{"formula": "tetragonal TiPd12Ag3 intermetallic", "sg": "P4/mmm", "xc": "r²SCAN", "states at the Fermi level per eV per atom of its element (Ti 3d)": 0.85, "states at the Fermi level per eV per atom of its element (Pd 4d)": 1.05, "states at the Fermi level per eV per atom of its element (Ag 4d)": 0.10}
{"formula": "orthorhombic Mn3Ni2Pt3 intermetallic", "sg": "Immm", "xc": "r²SCAN", "states at the Fermi level per eV per atom of its element (Mn 3d)": 0.13, "states at the Fermi level per eV per atom of its element (Ni 3d)": 0.58, "states at the Fermi level per eV per atom of its element (Pt 5d)": 0.23}
{"formula": "HfGe2", "sg": "Fddd", "xc": "r²SCAN", "states at the Fermi level per eV per atom of its element (Hf 5d)": 0.52, "states at the Fermi level per eV per atom of its element (Ge 4s)": 0.025, "states at the Fermi level per eV per atom of its element (Ge 4p)": 0.17}
{"formula": "monoclinic Sr3In2Al2 intermetallic", "sg": "C2/m", "xc": "r²SCAN", "states at the Fermi level per eV per atom of its element (Sr 4d)": 0.35, "states at the Fermi level per eV per atom of its element (In 5s)": 0.024, "states at the Fermi level per eV per atom of its element (In 5p)": 0.54, "states at the Fermi level per eV per atom of its element (Al 3p)": 0.27}
{"formula": "hexagonal Ti6MnSe2 (titanium manganese selenide)", "sg": "P-62m", "xc": "r²SCAN", "states at the Fermi level per eV per atom of its element (Ti 3d)": 0.75, "states at the Fermi level per eV per atom of its element (Mn 3d)": 0.52, "states at the Fermi level per eV per atom of its element (Se 4p)": 0.032}
{"formula": "Ti3ZnIn", "sg": "C2/m", "xc": "r²SCAN", "states at the Fermi level per eV per atom of its element (Ti 3d)": 0.89, "states at the Fermi level per eV per atom of its element (Zn 3d)": 0.010, "states at the Fermi level per eV per atom of its element (In 5s)": 0.009, "states at the Fermi level per eV per atom of its element (In 5p)": 0.14}
{"formula": "Ba3LaTc2O9", "sg": "P63/mmc", "xc": "r²SCAN", "states at the Fermi level per eV per atom of its element (Ba 5d)": 0.060, "states at the Fermi level per eV per atom of its element (La 5d)": 0.033, "states at the Fermi level per eV per atom of its element (La 4f)": 0.051, "states at the Fermi level per eV per atom of its element (Tc 4d)": 1.80, "states at the Fermi level per eV per atom of its element (O 2p)": 0.28}
{"formula": "rhombohedral Sc4Co2Au intermetallic", "sg": "R-3m", "xc": "r²SCAN", "states at the Fermi level per eV per atom of its element (Sc 3d)": 0.45, "states at the Fermi level per eV per atom of its element (Co 3d)": 0.22, "states at the Fermi level per eV per atom of its element (Au 5d)": 0.029}
{"formula": "tetragonal Sr5Pt3 intermetallic", "sg": "P4/ncc", "xc": "r²SCAN", "states at the Fermi level per eV per atom of its element (Sr 4d)": 0.33, "states at the Fermi level per eV per atom of its element (Pt 5d)": 0.075}
{"formula": "tetragonal Ti2TaAu intermetallic", "sg": "P4/mmm", "xc": "r²SCAN", "states at the Fermi level per eV per atom of its element (Ti 3d)": 1.06, "states at the Fermi level per eV per atom of its element (Ta 5d)": 0.75, "states at the Fermi level per eV per atom of its element (Au 5d)": 0.15}
{"formula": "monoclinic Tl3NpSn2S6 (thallium neptunium tin sulfide)", "sg": "C2/m", "xc": "r²SCAN+rVV10", "states at the Fermi level per eV per atom of its element (Tl 6s)": 0.045, "states at the Fermi level per eV per atom of its element (Tl 6p)": 0.10, "states at the Fermi level per eV per atom of its element (Np 6d)": 0.30, "states at the Fermi level per eV per atom of its element (Np 5f)": 0.49, "states at the Fermi level per eV per atom of its element (Sn 5s)": 0.65, "states at the Fermi level per eV per atom of its element (Sn 5p)": 0.020}
{"formula": "tetragonal LaPtAlN (lanthanum platinum aluminum nitride)", "sg": "P4/nmm", "xc": "r²SCAN", "states at the Fermi level per eV per atom of its element (La 5d)": 0.40, "states at the Fermi level per eV per atom of its element (La 4f)": 0.077, "states at the Fermi level per eV per atom of its element (Pt 5d)": 0.19, "states at the Fermi level per eV per atom of its element (Al 3p)": 0.29, "states at the Fermi level per eV per atom of its element (N 2p)": 0.14}